Simulation summary

| crystal | symmetry | theory | remark | energy of mixing from Cu4MnSe4 and Cu4MnTe4 in the I-42m structure [meV/atom] |
|---|---|---|---|---|
| Cu4MnTe2Se2 | C2 | TM | doubtful: it includes the strain energy of another functional's geometry | 1.599 |